DFT results

[r²SCAN] hexagonal Zr5SiSb3 in #193, dilute boron-for-silicon substitution (BSi): solution energy at the solubility limit = 0.26 eV, solute-induced volume change = -7.6 Å³ per solute atom
[r²SCAN with HSE06 band edges] γ-BiB3O6 in P21/c, Pb on Bi's site: number of unpaired electrons in the +1 charge state = 0.00, number of unpaired electrons in the 0 charge state = 1, number of unpaired electrons in the -1 charge state = 0.00
[r²SCAN+rVV10] tetragonal Ga2SeS2(110) surface in #109, top layer Ga, then a half-occupied layer of S and Se: surface energy σ = 0.62 J/m2
[HSE] C in Fd-3m, interstitial Fe (remark: further charges may be stable): full width at half maximum of the emission band at 300 K for hole capture at charge -1 = 0.25 eV
[r²SCAN] rocksalt HfN(111) surface, top layer a half-occupied layer of Hf, then N: outward shift δz of outer Hf atoms with respect to mid-slab = -0.20 Å
[r²SCAN] Ca8In3 in P-1, (001) surface, ending in 3 Ca over In: work function = 2.69 eV
[PBE0] monoclinic HfO2, sulfur–tantalum defect pair (SO–TaHf) (remark: S_O–Ta_Hf(+5) may not be converged; the host may rearrange around S_O–Ta_Hf(+5); a level of S_O–Ta_Hf may be missing): charge-state transition level (5+/3+) referenced to the VBM = 1.68 eV
[r²SCAN with HSE06 band edges] orthorhombic Zr2WO12P2, nitrogen-for-oxygen substitution (NO), site 8d at 0.07 0.35 0.87, in the growth that favours it most: formation energy with the Fermi level at midgap = 3.17 eV